DFT results

| Compound | System | Theory | min. Ta-I bond distance [angstrom] | Maximum Ta–I bond length [angstrom] |
|---|---|---|---|---|
| gaseous tantalum pentaiodide (TaI5) | Ta atom (bonded to 5 I), molecule in vacuo | r²SCAN+rVV10 | 2.65 | 2.71 |